DFT results

β-gallium sesquioxide, defect pair of H at an interstitial site and an O self-interstitial (H_{i}–O_{i}), charge -1, C1 but nearly Cs symmetry, local vibrational mode: the 3rd highest of 5, a bend or wag of H across its bond to O / r2SCAN meta-GGA / isotope shift of the harmonic wavenumber (¹⁸O in place of ¹⁶O at the defect's O) -1.8 cm-1